Relaxed structures from a DFT study of Sn on As's site in Ga7AlAs8 (F-43m)

They can include metastable forms and reference structures, such as a clean host or a free molecule. Learned potentials proposed many of the starting structures, and made any amorphous part.

A periodic cell (Al8As63Ga56Sn, charge +2, atomic moments summing to 0.6 μB), relaxed in r2SCAN:
128
Lattice="-11.3396 0 11.3396 0 11.3396 11.3396 -11.3396 11.3396 0" pbc="T T T"
As -1.418 1.418 1.42
As -4.255 4.25 1.419
As -7.099 7.094 1.418
As -9.925 9.925 1.416
Ga -5.685 8.482 2.85
Ga -11.333 14.167 2.832
Ga -2.849 5.642 2.862
As -4.257 1.422 4.248
As -1.406 4.254 4.25
As -9.928 7.097 4.247
As -12.76 9.928 4.25
As -7.09 4.261 4.254
As -4.254 7.093 4.257
As -7.088 9.948 4.252
As -9.921 12.759 4.257
Ga -2.849 2.856 5.65
Al -5.676 5.673 5.67
Ga -8.49 8.485 5.655
Ga -2.833 8.502 5.677
Al -11.359 11.35 5.659
Ga -11.339 17.01 5.674
As -15.643 9.932 7.041
As -7.095 1.422 7.087
As -9.928 4.252 7.091
As -4.263 4.266 7.079
As -12.766 7.079 7.073
As -7.088 7.097 7.091
As -1.418 7.087 7.089
As -4.252 9.923 7.089
As -9.907 9.951 7.069
As -12.773 12.793 7.054
As -7.086 12.762 7.085
As -9.924 15.591 7.088
Ga -11.22 8.386 8.421
Ga -14.27 11.39 8.404
Ga -5.689 2.854 8.493
Ga -8.48 5.642 8.493
Ga -2.84 5.666 8.502
Ga -5.663 8.504 8.511
Ga -0.001 8.503 8.505
Ga -8.486 11.335 8.515
Ga -2.836 11.336 8.509
Ga -11.358 14.176 8.502
Ga -8.51 17.013 8.502
As -9.923 1.416 9.926
As -12.755 4.249 9.928
As -7.091 4.254 9.938
As -15.61 7.079 9.917
As -9.888 7.062 9.939
As -4.251 7.087 9.925
As -18.434 9.927 9.922
As -7.077 9.925 9.928
As -1.418 9.924 9.923
Sn -12.764 9.961 9.913
As -15.624 12.788 9.909
As -9.909 12.777 9.917
As -4.252 12.759 9.922
As -12.758 15.602 9.922
As -7.085 15.595 9.908
As -9.924 18.427 9.92
Al -11.339 5.651 11.343
Ga -8.482 8.504 11.345
Ga -2.837 8.505 11.341
Al -17.02 11.345 11.322
Al -5.664 11.344 11.341
Ga -0.004 11.337 11.34
Ga -19.848 14.166 11.348
Ga -14.177 14.174 11.322
Ga -2.835 14.164 11.34
Ga -17.005 17.009 11.344
Al -11.346 17.019 11.336
Ga -8.514 19.846 11.333
Ga -8.493 14.187 11.355
Ga -5.692 16.986 11.362
Ga -14.249 8.388 11.456
Ga -11.227 11.376 11.456
As -9.932 15.601 12.749
As -9.921 4.252 12.76
As -12.744 7.058 12.794
As -7.082 7.082 12.766
As -15.61 9.944 12.771
As -9.872 9.915 12.809
As -4.256 9.926 12.754
As -18.424 12.756 12.759
As -12.762 12.779 12.774
As -7.088 12.759 12.755
As -15.59 15.589 12.758
As -12.761 18.43 12.756
Ga -11.339 8.503 14.197
Ga -19.854 11.344 14.167
Ga -14.164 11.329 14.19
Ga -8.475 11.343 14.207
Ga -2.84 11.336 14.169
Ga -17.013 14.172 14.175
Ga -11.326 14.187 14.19
Ga -5.68 14.166 14.181
Ga -19.842 17 14.178
Ga -14.178 17.014 14.171
Ga -8.511 16.995 14.176
Ga -16.999 19.839 14.173
Ga -11.35 19.849 14.167
As -9.918 7.082 15.596
As -12.752 9.924 15.604
As -7.089 9.908 15.594
As -15.591 12.761 15.589
As -9.925 12.759 15.595
As -18.421 15.594 15.598
As -12.773 15.594 15.595
As -15.591 18.425 15.597
Ga -17 11.341 17.016
Al -11.341 11.344 17.018
Ga -5.702 11.342 16.981
Ga -19.844 14.175 17.007
Ga -14.18 14.167 17.02
Ga -8.504 14.169 17.006
Al -17.01 17.014 17.012
Ga -11.324 16.986 16.99
Ga -19.851 19.838 17.019
Ga -14.18 19.856 17.001
As -9.928 9.924 18.425
As -12.761 12.757 18.431
As -15.594 15.598 18.425
As -18.426 18.427 18.43
Ga -8.513 11.335 19.842
Ga -17 14.17 19.841
Ga -11.343 14.161 19.85
Ga -17.022 19.855 19.843
Ga -14.171 16.989 19.852

A periodic cell (Al8As63Ga56Sn, charge +1, atomic moments summing to 1.3 μB), relaxed in r2SCAN:
128
Lattice="-11.3396 0 11.3396 0 11.3396 11.3396 -11.3396 11.3396 0" pbc="T T T"
As -1.418 1.414 1.419
As -4.249 4.253 1.414
As -7.095 7.091 1.417
As -9.927 9.921 1.418
Ga -5.674 2.838 2.837
Ga -2.841 5.65 2.858
Ga -5.684 8.488 2.854
As -4.258 1.419 4.245
As -9.926 7.086 4.247
As -9.92 12.763 4.246
As -1.415 4.248 4.256
As -7.088 4.254 4.261
As -4.249 7.091 4.256
As -12.755 9.927 4.252
As -7.09 9.932 4.255
Ga -8.509 2.834 5.674
Ga -2.851 2.849 5.656
Al -5.672 5.676 5.67
Ga -8.49 8.483 5.656
Ga -2.834 8.506 5.677
Ga -5.665 11.338 5.674
Al -11.349 11.353 5.655
Ga -11.344 17.007 5.675
As -15.642 9.925 7.039
As -7.097 1.417 7.088
As -9.93 4.254 7.096
As -4.263 4.262 7.081
As -12.772 7.079 7.071
As -7.087 7.087 7.093
As -1.419 7.086 7.091
As -9.899 9.942 7.054
As -4.254 9.922 7.09
As -12.77 12.781 7.057
As -7.081 12.763 7.086
As -9.925 15.586 7.088
Ga -11.229 8.414 8.414
Ga -14.263 11.378 8.406
Ga -5.682 2.845 8.494
Ga -8.488 5.652 8.503
Ga -2.838 5.665 8.504
Ga -5.668 8.505 8.509
Ga -8.486 11.335 8.507
Ga -2.834 11.337 8.508
Ga -11.354 14.172 8.504
Ga -8.513 17.011 8.506
As -9.924 1.415 9.923
As -7.086 4.249 9.927
As -12.756 4.251 9.93
As -15.615 7.076 9.914
As -9.896 7.07 9.936
As -4.252 7.086 9.921
As -18.428 9.925 9.927
As -7.079 9.925 9.927
As -1.418 9.92 9.924
Sn -12.765 9.953 9.912
As -15.616 12.775 9.909
As -9.903 12.77 9.919
As -4.252 12.755 9.922
As -12.755 15.597 9.924
As -7.091 15.589 9.917
As -9.925 18.428 9.923
Ga -8.511 2.835 11.34
Al -11.345 5.665 11.34
Ga -8.484 8.505 11.346
Ga -2.838 8.505 11.342
Al -17.02 11.35 11.331
Al -5.667 11.344 11.341
Ga -0.003 11.338 11.339
Ga -14.174 14.17 11.326
Ga -2.834 14.165 11.339
Ga -17.006 17.006 11.338
Al -11.344 17.017 11.338
Ga -8.512 19.848 11.335
Ga -14.257 8.414 11.447
Ga -11.227 11.372 11.45
Ga -8.495 14.183 11.361
Ga -5.69 16.992 11.355
As -9.926 4.255 12.754
As -12.75 7.065 12.79
As -7.079 7.079 12.762
As -15.623 9.938 12.781
As -9.874 9.911 12.808
As -4.258 9.925 12.753
As -18.433 12.762 12.757
As -12.759 12.766 12.773
As -7.084 12.755 12.762
As -15.591 15.585 12.756
As -9.93 15.6 12.755
As -12.758 18.427 12.757
Ga -11.34 2.836 14.17
Ga -11.338 8.503 14.197
Ga -5.667 8.507 14.174
Ga -19.849 11.341 14.169
Ga -14.173 11.333 14.193
Ga -8.48 11.342 14.205
Ga -2.839 11.335 14.172
Ga -17.014 14.173 14.176
Ga -11.327 14.181 14.188
Ga -19.845 17.004 14.175
Ga -14.174 17.009 14.169
Ga -8.504 16.999 14.178
Ga -11.346 19.846 14.172
As -9.918 7.079 15.601
As -12.755 9.923 15.602
As -7.087 9.918 15.595
As -15.593 12.764 15.598
As -9.923 12.755 15.597
As -18.425 15.593 15.595
As -12.763 15.591 15.592
As -15.594 18.421 15.586
Ga -8.508 8.506 17.014
Al -11.343 11.343 17.015
Ga -5.697 11.346 16.986
Ga -19.843 14.174 17.006
Ga -14.174 14.175 17.019
Al -17.013 17.014 17.008
Ga -11.334 16.995 16.999
Ga -14.185 19.853 16.992
As -9.928 9.926 18.423
As -12.759 12.755 18.431
As -15.598 15.597 18.422
As -18.434 18.421 18.425
Ga -11.338 8.506 19.844
Ga -17.001 14.174 19.846
Ga -17.027 19.851 19.838
Ga -19.85 22.673 19.846
Ga -11.347 14.168 19.851
Ga -14.175 16.993 19.852

A periodic cell (Al8As63Ga56Sn, charge -1), relaxed in r2SCAN:
128
Lattice="-11.3396 0 11.3396 0 11.3396 11.3396 -11.3396 11.3396 0" pbc="T T T"
As -1.42 1.418 1.417
As -4.255 4.256 1.421
As -7.081 7.084 1.42
As -9.922 9.92 1.418
Ga -2.825 5.662 2.847
Ga -11.338 8.502 2.842
Ga -5.676 8.516 2.844
Ga -14.177 11.34 2.842
As -4.257 1.421 4.256
As -7.087 4.252 4.253
As -1.414 4.254 4.253
As -9.918 7.081 4.257
As -4.258 7.083 4.252
As -12.755 9.924 4.255
As -7.087 9.925 4.252
As -9.926 12.756 4.254
Ga -2.826 2.846 5.661
Al -5.668 5.67 5.669
Ga -14.172 8.508 5.68
Ga -8.493 8.513 5.661
Al -11.34 11.339 5.677
Ga -8.505 14.175 5.669
As -7.081 1.422 7.084
As -9.917 4.257 7.084
As -4.258 4.252 7.082
As -12.743 7.067 7.066
As -7.087 7.081 7.08
As -1.42 7.087 7.087
As -15.615 9.936 7.065
As -9.899 9.914 7.06
As -4.252 9.919 7.088
As -12.765 12.78 7.059
As -7.088 12.756 7.089
As -9.924 15.593 7.09
Ga -11.339 2.842 8.501
Ga -5.675 2.845 8.515
Ga -14.173 5.681 8.506
Ga -8.493 5.663 8.514
Ga -17.001 8.507 8.506
Ga -11.292 8.466 8.463
Ga -5.679 8.503 8.503
Ga -19.837 11.341 8.502
Ga -8.515 11.337 8.506
Ga -14.212 11.386 8.464
Ga -11.344 14.165 8.506
Ga -14.177 17.001 8.503
As -9.922 1.419 9.919
As -12.755 4.257 9.922
As -7.086 4.253 9.924
As -15.615 7.066 9.935
As -9.901 7.062 9.912
As -4.253 7.087 9.921
As -18.424 9.925 9.923
Sn -12.758 9.922 9.923
As -7.087 9.925 9.923
As -1.417 9.923 9.922
As -15.617 12.777 9.915
As -9.899 12.782 9.934
As -4.254 12.756 9.927
As -12.755 15.594 9.925
As -7.088 15.593 9.917
As -9.925 18.427 9.927
Ga -11.337 0.002 11.34
Ga -14.176 2.842 11.339
Ga -8.505 2.838 11.343
Al -11.341 5.679 11.338
Ga -5.671 5.67 11.342
Ga -19.837 8.503 11.34
Ga -8.516 8.507 11.335
Al -17.003 11.34 11.339
Al -5.675 11.342 11.342
Ga -14.174 14.165 11.336
Ga -8.493 14.186 11.332
Al -11.336 17.004 11.342
Ga -5.679 16.998 11.329
Ga -14.176 19.843 11.343
Ga -14.216 8.465 11.386
Ga -11.297 11.381 11.379
As -9.925 4.256 12.754
As -12.766 7.061 12.778
As -7.088 7.092 12.754
As -15.617 9.916 12.777
As -9.897 9.936 12.782
As -4.253 9.927 12.756
As -18.426 12.757 12.754
As -12.746 12.778 12.777
As -7.088 12.759 12.758
As -15.589 15.593 12.755
As -9.92 15.589 12.76
As -12.752 18.426 12.755
Ga -11.336 2.837 14.174
Ga -8.505 5.671 14.173
Ga -11.344 8.507 14.163
Ga -19.844 11.345 14.175
Ga -14.175 11.338 14.164
Ga -8.492 11.333 14.186
Ga -17.011 14.177 14.174
Ga -11.349 14.183 14.183
Ga -5.67 14.173 14.173
Ga -14.177 17.013 14.176
Ga -8.505 17.009 14.172
Ga -17.007 19.842 14.175
As -9.924 7.091 15.59
As -12.756 9.926 15.591
As -7.087 9.918 15.592
As -15.591 12.758 15.592
As -9.921 12.759 15.59
As -18.427 15.595 15.593
As -12.76 15.593 15.591
As -15.591 18.43 15.595
Ga -11.336 5.671 17.009
Ga -14.175 8.504 17
Ga -17.009 11.342 17.009
Al -11.337 11.342 17.003
Ga -5.681 11.329 16.999
Ga -14.177 14.177 17.011
Ga -8.505 14.171 17.009
Al -17.009 17.011 17.008
Ga -11.35 16.999 17
Ga -19.844 19.842 17.011
As -9.923 9.928 18.425
As -12.752 12.757 18.424
As -15.592 15.597 18.427
As -18.423 18.427 18.426
Ga -11.336 8.505 19.841
Ga -14.175 11.344 19.842
Ga -17.006 14.176 19.841
Ga -19.844 17.014 19.841

A periodic cell (Al4As31Ga28Sn, charge +2, net moment 1 μB), relaxed in HSE06 with forces of up to 0.15 eV/Å left:
64
Lattice="0 11.3396 0 -11.3396 0 0 0 0 11.3396" pbc="T T T"
Ga -8.482 2.859 0.014
Ga -5.688 5.653 0.014
Al -0.025 5.658 0.013
Al -5.683 11.314 0.014
Ga -11.177 0.172 0.096
Ga -2.929 8.412 0.102
As -7.09 1.412 1.413
As -1.462 1.418 1.421
As -9.928 4.25 1.413
As -4.267 4.254 1.433
As -7.089 7.075 1.431
As -9.929 9.879 1.418
As -1.432 7.044 1.452
As -4.297 9.909 1.453
Ga -8.494 0.03 2.844
Ga -11.311 2.849 2.846
Ga -5.676 2.838 2.836
Ga -8.503 5.665 2.835
Ga -0.033 8.488 2.843
Ga -2.853 11.309 2.843
Ga -2.851 5.664 2.857
Ga -5.679 8.491 2.856
As -4.254 1.415 4.244
As -1.431 4.253 4.249
As -9.926 7.085 4.243
As -7.087 9.91 4.249
As -9.938 1.402 4.254
As -7.092 4.248 4.251
As -4.268 7.075 4.269
As -1.421 9.92 4.254
Ga -2.851 2.86 5.646
Ga -8.482 8.49 5.646
Ga -5.673 0.029 5.662
Ga -8.503 2.837 5.652
Ga -11.313 5.667 5.661
Al -5.677 5.664 5.672
Ga -2.834 8.505 5.653
Al -0.012 11.327 5.663
As -1.4 1.466 7.036
As -9.875 9.939 7.036
As -7.09 1.422 7.08
As -9.917 4.251 7.078
As -4.256 4.257 7.083
As -7.083 7.086 7.083
As -1.44 7.077 7.089
As -4.259 9.899 7.092
Ga -2.91 0.179 8.395
Ga -11.167 8.43 8.393
Ga -5.683 2.858 8.481
Ga -0.007 2.863 8.495
Ga -8.483 5.659 8.48
Ga -2.847 5.664 8.524
Ga -5.675 8.493 8.525
Ga -8.48 11.332 8.496
As -9.883 1.459 9.884
As -7.089 4.252 9.925
As -1.42 4.252 9.921
As -9.903 7.044 9.949
As -4.292 7.048 9.932
As -7.089 9.92 9.92
Sn -1.474 9.863 9.923
As -4.296 1.438 9.951
Ga -2.851 2.87 11.335
Ga -8.474 8.492 11.333

A periodic cell (Al4As31Ga28Sn, charge +1, net moment 2 μB), relaxed in HSE06:
64
Lattice="0 11.3396 0 -11.3396 0 0 0 0 11.3396" pbc="T T T"
Ga -8.486 2.856 0.009
Ga -5.687 5.655 0.009
Al -0.022 5.66 0.015
Al -5.68 11.32 0.015
Ga -11.219 0.122 0.073
Ga -2.92 8.422 0.086
As -7.087 1.418 1.416
As -1.438 1.432 1.437
As -9.923 4.255 1.417
As -4.261 4.253 1.425
As -7.089 7.081 1.425
As -9.909 9.902 1.437
As -1.429 7.05 1.451
As -4.29 9.912 1.452
Ga -8.494 0.022 2.846
Ga -11.319 2.847 2.846
Ga -5.673 2.838 2.834
Ga -8.503 5.667 2.834
Ga -0.018 8.493 2.837
Ga -2.848 11.323 2.838
Ga -2.846 5.66 2.852
Ga -5.681 8.495 2.852
As -4.256 1.418 4.249
As -9.923 7.086 4.249
As -7.088 9.917 4.25
As -1.42 9.921 4.25
As -9.929 1.412 4.26
As -7.09 4.251 4.252
As -1.424 4.253 4.25
As -4.27 7.071 4.26
Ga -2.846 2.857 5.648
Ga -8.484 8.495 5.648
Ga -2.841 8.5 5.644
Ga -5.681 0.017 5.656
Ga -8.503 2.838 5.661
Ga -11.323 5.66 5.656
Al -5.679 5.662 5.673
Al -0.009 11.333 5.66
As -1.401 1.461 7.043
As -9.88 9.94 7.042
As -7.089 1.419 7.084
As -9.922 4.252 7.084
As -4.255 4.255 7.085
As -7.086 7.086 7.085
As -1.439 7.069 7.072
As -4.272 9.901 7.073
Ga -2.911 0.13 8.379
Ga -11.212 8.43 8.379
Ga -5.678 2.847 8.487
Ga -0.003 2.851 8.506
Ga -8.494 5.663 8.487
Ga -2.848 5.665 8.519
Ga -5.676 8.493 8.52
Ga -8.49 11.337 8.505
As -4.279 1.426 9.946
As -9.883 1.458 9.906
As -7.088 4.253 9.927
As -1.421 4.254 9.923
As -9.916 7.062 9.946
As -4.289 7.051 9.934
As -7.087 9.921 9.924
Sn -1.447 9.895 9.946
Ga -2.841 2.853 11.338
Ga -8.488 8.5 11.338

A periodic cell (Al4As31Ga28Sn, net moment 1 μB), relaxed in HSE06:
64
Lattice="0 11.3396 0 -11.3396 0 0 0 0 11.3396" pbc="T T T"
Ga -8.488 2.853 0.001
Ga -5.684 5.658 -0.001
Al -0.009 5.664 0.007
Al -5.676 11.332 0.007
Ga -11.235 0.106 0.07
Ga -2.895 8.446 0.065
As -7.091 1.416 1.416
As -1.441 1.431 1.426
As -9.925 4.25 1.416
As -4.259 4.259 1.423
As -7.083 7.083 1.424
As -1.43 7.052 1.443
As -9.91 9.899 1.426
As -4.289 9.911 1.443
Ga -8.5 0.014 2.844
Ga -11.328 2.841 2.844
Ga -5.671 2.837 2.832
Ga -8.504 5.67 2.833
Ga -0.017 8.491 2.835
Ga -2.85 11.324 2.836
Ga -2.839 5.665 2.852
Ga -5.675 8.501 2.852
As -7.09 4.25 4.25
As -1.422 4.252 4.247
As -9.923 7.084 4.25
As -7.09 9.919 4.246
As -9.94 1.401 4.261
As -4.258 1.417 4.25
As -4.259 7.081 4.267
As -1.421 9.92 4.252
Ga -5.679 0.006 5.665
Ga -8.509 2.832 5.659
Ga -2.839 2.854 5.652
Ga -11.334 5.662 5.665
Al -5.674 5.666 5.671
Ga -8.487 8.502 5.652
Ga -2.833 8.508 5.675
Al -0.016 11.326 5.681
As -1.427 1.452 7.05
As -9.89 9.914 7.049
As -7.094 1.42 7.08
As -9.921 4.247 7.08
As -4.258 4.257 7.08
As -7.084 7.083 7.08
As -1.41 7.078 7.081
As -4.263 9.931 7.082
Ga -2.895 0.121 8.473
Ga -0.013 2.843 8.495
Ga -5.691 2.858 8.495
Ga -8.483 5.65 8.496
Ga -2.84 5.675 8.505
Ga -11.221 8.446 8.473
Ga -5.667 8.501 8.505
Ga -8.498 11.328 8.494
As -9.892 1.448 9.901
As -4.315 1.458 9.928
As -7.088 4.253 9.92
As -1.421 4.257 9.921
As -9.884 7.026 9.928
As -4.28 7.061 9.93
As -7.083 9.921 9.921
Sn -1.443 9.898 9.895
Ga -2.853 2.849 11.328
Ga -8.492 8.488 11.327

A periodic cell (Al4As31Ga28Sn, charge -1), relaxed in HSE06:
64
Lattice="0 11.3396 0 -11.3396 0 0 0 0 11.3396" pbc="T T T"
Al -0.005 5.668 0.007
Ga -2.868 8.477 0.028
Al -5.673 11.338 0.007
Ga -11.304 0.036 0.053
As -7.091 1.422 1.419
As -1.408 1.45 1.444
As -9.919 4.25 1.419
As -4.252 4.257 1.416
As -7.085 7.09 1.417
As -1.427 7.072 1.432
As -9.89 9.933 1.445
As -4.271 9.915 1.433
Ga -2.837 0.004 2.826
Ga -5.667 2.835 2.831
Ga -8.506 5.674 2.831
Ga -2.829 5.671 2.84
Ga -11.337 8.504 2.826
Ga -5.671 8.511 2.841
Ga -8.493 0.004 2.854
Ga -11.337 2.848 2.853
As -7.089 4.251 4.249
As -1.424 4.255 4.247
As -7.086 9.917 4.247
As -1.418 9.922 4.247
As -9.937 1.405 4.267
As -4.257 1.416 4.256
As -9.923 7.084 4.255
As -4.261 7.079 4.257
Ga -8.511 2.831 5.666
Ga -2.829 2.848 5.656
Al -5.675 5.666 5.674
Ga -0.003 5.651 5.656
Ga -8.494 8.513 5.657
Ga -2.837 8.505 5.667
Ga -5.69 11.337 5.657
Al -0.013 11.328 5.688
As -7.095 1.417 7.09
As -1.435 1.438 7.067
As -9.924 4.246 7.09
As -4.254 4.252 7.083
As -7.088 7.087 7.084
As -1.407 7.062 7.056
As -9.904 9.906 7.067
As -4.277 9.935 7.058
Ga -2.888 0.046 8.469
Ga -5.683 2.848 8.505
Ga -0.005 2.823 8.507
Ga -8.493 5.658 8.505
Ga -2.838 5.678 8.5
Ga -11.296 8.45 8.467
Ga -5.663 8.504 8.5
Ga -8.519 11.336 8.507
As -9.909 1.432 9.94
As -4.292 1.441 9.921
As -7.087 4.254 9.922
As -1.418 4.256 9.918
As -9.902 7.049 9.921
As -4.275 7.067 9.934
As -7.086 9.923 9.919
Sn -1.406 9.932 9.906
Ga -8.495 2.847 11.33
Ga -2.837 2.832 11.334
Ga -5.68 5.662 11.332
Ga -8.51 8.504 11.333

A periodic cell (Al4As31Ga28Sn, charge +3), relaxed in HSE06:
64
Lattice="0 11.3396 0 -11.3396 0 0 0 0 11.3396" pbc="T T T"
Ga -8.486 2.858 0.016
Ga -2.844 2.866 -0.001
Ga -5.698 5.646 0.019
Al -0.047 5.66 0.021
Ga -8.48 8.501 -0.001
Al -5.687 11.3 0.021
Ga -11.146 0.2 0.095
Ga -2.953 8.392 0.118
As -7.088 1.416 1.409
As -1.462 1.408 1.423
As -4.27 4.246 1.429
As -9.93 4.258 1.408
As -7.097 7.077 1.427
As -9.939 9.884 1.423
As -1.445 7.043 1.464
As -4.303 9.901 1.462
Ga -8.493 0.042 2.843
Ga -5.676 2.834 2.838
Ga -11.303 2.852 2.843
Ga -8.51 5.669 2.835
Ga -0.043 8.488 2.843
Ga -2.858 11.302 2.842
Ga -2.863 5.651 2.859
Ga -5.694 8.484 2.859
As -4.249 1.413 4.249
As -7.092 4.254 4.248
As -9.932 7.095 4.248
As -1.43 9.916 4.249
As -9.934 1.412 4.256
As -1.433 4.252 4.251
As -4.279 7.067 4.264
As -7.094 9.912 4.252
Ga -2.854 2.863 5.645
Ga -8.483 8.49 5.645
Ga -2.846 8.498 5.63
Al -0.017 11.327 5.638
Ga -5.683 0.038 5.653
Ga -8.499 2.846 5.652
Ga -11.307 5.662 5.653
Al -5.682 5.661 5.68
As -1.374 1.473 7.032
As -9.87 9.97 7.032
As -7.092 1.42 7.087
As -9.925 4.253 7.087
As -4.249 4.255 7.093
As -7.089 7.095 7.091
As -1.464 7.083 7.096
As -4.261 9.882 7.095
Ga -2.939 0.206 8.298
Ga -11.141 8.408 8.299
Ga -5.68 2.851 8.472
Ga -0.013 2.876 8.511
Ga -8.494 5.666 8.47
Ga -2.858 5.662 8.541
Ga -5.683 8.488 8.54
Ga -8.469 11.332 8.512
As -9.876 1.47 9.873
As -7.096 4.25 9.932
As -1.43 4.256 9.928
As -4.303 7.044 9.944
As -7.089 9.914 9.928
As -4.263 1.402 9.963
As -9.944 7.082 9.963
Sn -1.479 9.861 9.98

A periodic cell (Al4As31Ga28Sn, charge +1), relaxed in HSE06:
64
Lattice="0 11.3396 0 -11.3396 0 0 0 0 11.3396" pbc="T T T"
Ga -8.486 2.856 0.001
Ga -5.691 5.654 0.007
Al -0.018 5.663 0.003
Al -5.677 11.322 0.006
Ga -11.169 0.198 0.108
Ga -2.914 8.427 0.086
As -7.096 1.409 1.406
As -1.472 1.414 1.412
As -9.931 4.246 1.407
As -4.266 4.259 1.433
As -1.437 7.045 1.444
As -7.087 7.081 1.43
As -9.944 9.873 1.397
As -4.294 9.903 1.445
Ga -8.502 0.021 2.839
Ga -11.322 2.845 2.843
Ga -5.677 2.831 2.834
Ga -8.509 5.665 2.832
Ga -0.038 8.481 2.842
Ga -2.86 11.303 2.845
Ga -2.847 5.666 2.859
Ga -5.676 8.495 2.857
As -4.254 1.415 4.249
As -7.09 4.25 4.247
As -1.428 4.252 4.246
As -9.923 7.087 4.246
As -7.09 9.91 4.247
As -9.949 1.393 4.251
As -4.258 7.084 4.276
As -1.424 9.916 4.255
Ga -8.508 2.829 5.648
Ga -5.667 0.015 5.673
Ga -2.841 2.855 5.651
Ga -11.324 5.669 5.666
Al -5.673 5.666 5.675
Ga -8.487 8.499 5.652
Ga -2.827 8.509 5.683
Al -0.019 11.319 5.679
As -1.417 1.457 7.046
As -9.887 9.917 7.046
As -7.089 1.424 7.076
As -9.911 4.251 7.07
As -4.252 4.257 7.081
As -7.081 7.087 7.08
As -1.409 7.088 7.095
As -4.237 9.928 7.111
Ga -2.883 0.188 8.494
Ga -5.694 2.868 8.492
Ga -0.017 2.866 8.479
Ga -8.473 5.646 8.49
Ga -2.841 5.676 8.509
Ga -11.172 8.448 8.484
Ga -5.665 8.498 8.512
Ga -8.48 11.317 8.479
As -9.888 1.452 9.862
As -4.327 1.471 9.938
As -7.089 4.252 9.919
As -1.424 4.257 9.917
As -9.873 7.011 9.93
As -4.286 7.054 9.932
Sn -1.484 9.844 9.867
As -7.083 9.918 9.919
Ga -2.865 2.871 11.326
Ga -8.481 8.478 11.318

A periodic cell (Al4As31Ga28Sn, charge +3), relaxed in DD-RSH-CAM:
64
Lattice="0 11.3396 0 -11.3396 0 0 0 0 11.3396" pbc="T T T"
Ga -8.486 2.859 0.016
Ga -2.844 2.866 -0.001
Ga -5.698 5.647 0.02
Al -0.047 5.66 0.019
Al -5.688 11.299 0.02
Ga -11.148 0.2 0.093
Ga -2.955 8.391 0.12
As -7.085 1.411 1.406
As -1.463 1.409 1.424
As -4.27 4.246 1.43
As -9.935 4.261 1.404
As -7.098 7.077 1.428
As -9.938 9.883 1.423
As -1.439 7.039 1.46
As -4.306 9.906 1.459
Ga -8.495 0.039 2.842
Ga -5.677 2.833 2.838
Ga -11.306 2.851 2.842
Ga -8.512 5.668 2.836
Ga -0.044 8.489 2.843
Ga -2.856 11.301 2.842
Ga -2.863 5.652 2.859
Ga -5.693 8.484 2.859
As -4.248 1.412 4.249
As -9.932 7.095 4.247
As -9.937 1.408 4.259
As -7.09 4.256 4.253
As -1.433 4.252 4.25
As -4.283 7.063 4.268
As -7.093 9.912 4.251
As -1.426 9.92 4.254
Ga -2.853 2.862 5.646
Ga -8.482 8.491 5.644
Ga -2.846 8.498 5.629
Al -0.015 11.328 5.638
Ga -5.681 0.034 5.654
Ga -8.5 2.844 5.653
Ga -11.311 5.664 5.654
Al -5.683 5.66 5.682
As -1.369 1.471 7.028
As -9.871 9.976 7.027
As -7.09 1.42 7.086
As -9.925 4.255 7.086
As -4.252 4.258 7.09
As -7.086 7.092 7.088
As -1.465 7.083 7.096
As -4.261 9.88 7.096
Ga -2.936 0.205 8.3
Ga -11.141 8.411 8.299
Ga -5.678 2.85 8.475
Ga -0.012 2.876 8.51
Ga -8.495 5.668 8.473
Ga -2.856 5.662 8.541
Ga -5.684 8.489 8.54
Ga -8.469 11.333 8.51
As -9.874 1.472 9.871
As -7.095 4.251 9.932
As -1.426 4.258 9.931
As -4.302 7.044 9.942
As -7.087 9.918 9.931
As -4.267 1.398 9.968
As -9.948 7.079 9.967
Sn -1.477 9.863 9.977
Ga -8.481 8.501 11.338

A periodic cell (Al4As31Ga28Sn, charge +2, net moment 1 μB), relaxed in DD-RSH-CAM with forces of up to 0.13 eV/Å left:
64
Lattice="0 11.3396 0 -11.3396 0 0 0 0 11.3396" pbc="T T T"
Ga -8.483 2.858 0.012
Ga -5.689 5.653 0.014
Al -0.026 5.656 0.015
Al -5.685 11.314 0.015
Ga -11.175 0.174 0.095
Ga -2.932 8.409 0.104
As -7.089 1.411 1.411
As -1.464 1.418 1.422
As -9.929 4.252 1.41
As -4.267 4.254 1.433
As -7.089 7.075 1.431
As -9.929 9.878 1.418
As -1.427 7.041 1.451
As -4.3 9.914 1.451
Ga -8.495 0.028 2.843
Ga -11.312 2.848 2.845
Ga -5.675 2.837 2.836
Ga -8.504 5.665 2.835
Ga -0.032 8.488 2.844
Ga -2.853 11.309 2.844
Ga -2.851 5.663 2.858
Ga -5.679 8.491 2.856
As -4.255 1.414 4.245
As -1.43 4.253 4.248
As -9.926 7.085 4.244
As -7.087 9.911 4.249
As -9.942 1.398 4.257
As -7.09 4.251 4.253
As -4.271 7.072 4.272
As -1.419 9.922 4.255
Ga -2.851 2.86 5.645
Ga -8.482 8.49 5.645
Ga -5.673 0.027 5.664
Ga -8.503 2.836 5.652
Ga -11.314 5.667 5.661
Al -5.678 5.663 5.673
Ga -2.833 8.506 5.653
Al -0.013 11.326 5.662
As -1.395 1.466 7.032
As -9.875 9.943 7.032
As -7.09 1.423 7.079
As -9.916 4.251 7.078
As -4.257 4.26 7.08
As -7.08 7.085 7.08
As -1.44 7.078 7.09
As -4.258 9.899 7.093
Ga -2.912 0.185 8.393
Ga -11.162 8.427 8.391
Ga -5.684 2.858 8.481
Ga -0.006 2.863 8.495
Ga -8.483 5.659 8.48
Ga -2.847 5.665 8.524
Ga -5.675 8.494 8.524
Ga -8.48 11.333 8.496
As -9.882 1.46 9.88
As -7.089 4.252 9.925
As -1.417 4.254 9.922
As -4.293 7.047 9.93
As -7.086 9.923 9.922
Sn -1.471 9.866 9.922
As -4.302 1.437 9.957
As -9.904 7.038 9.955
Ga -2.851 2.871 11.335
Ga -8.474 8.492 11.333
